Formula & Space group & Method & Longitudinal speed of sound in a polycrystal [km/s] & Transverse speed of sound in a polycrystal [km/s] & Elastic Debye temperature [K] & observed \\
\hline
rock-salt lead monoselenide & Fm-3m & CHGNet 0.3.0 (machine-learned potential) & 2.249 & 0.730 & 79.56 & longitudinal speed of sound 3220 m/s, or 3.22 km/s (NaCl type), transverse speed of sound 1760 m/s, or 1.76 km/s (NaCl type), Debye temperature 144 K \\